DFT results

We ran r2SCANh+SOC on O9 Sr4 Ta2 (P63/m) (keeping the Ca4Ta2O9 lattice) and found that its calculated lowest direct band-gap energy E_dir is 5.918 eV.
We ran r2SCAN+SOC on S4 Te1 Zn5 (R3m) (at 4.5 GPa) and found that its calculated lowest direct band-gap energy E_dir is 0.532 eV.